Compound  Symmetry  Method  Remark  Result
LaPdPb  P-62m  r2SCAN meta-GGA  -  C11 124 GPa; C12 52.5 GPa; C13 62.4 GPa; C33 122 GPa; C44 39.0 GPa
EuHO5S  No. 14  r2SCAN meta-GGA  -  C44 36.7 GPa; C55 63.1 GPa; C66 36.5 GPa; C15 -1.5 GPa; C25 12.8 GPa; C35 -5.9 GPa
Ni4RuZn5  No. 47  r2SCAN meta-GGA  -  C11 255 GPa; C12 159 GPa; C13 122 GPa; C22 194 GPa; C23 164 GPa; C33 239 GPa
AsPt8Y2  No. 38  r2SCAN meta-GGA  -  C44 35.8 GPa; C55 59.5 GPa; C66 61.4 GPa
Nb2MoO8  P1  r2SCAN meta-GGA  -  C11 260 GPa; C12 60.8 GPa; C13 138 GPa; C22 193 GPa; C23 81.8 GPa; C33 305 GPa
RhTi2  No. 63  r2SCAN meta-GGA  -  C11 206 GPa; C12 125 GPa; C13 143 GPa; C22 268 GPa; C23 123 GPa; C33 269 GPa
BiInTe3  P21/m  r2SCAN+rVV10  elastically unstable  C11 38.8 GPa; C12 7.6 GPa; C13 4.9 GPa; C22 44.6 GPa; C23 10.2 GPa; C33 34.7 GPa
Al6CuGa  No. 123  r2SCAN meta-GGA  -  C11 140 GPa; C12 70.0 GPa; C13 72.7 GPa; C33 136 GPa; C44 36.8 GPa; C66 35.6 GPa